DFT results

ordered MgSe0.5S0.5 [P3m1] by r2SCAN (remark: signs depend on the cell's orientation) → second-order nonlinear coefficient d31 0.99 pm/V, second-order nonlinear coefficient d33 -0.25 pm/V, second-order nonlinear coefficient d22 0.00 pm/V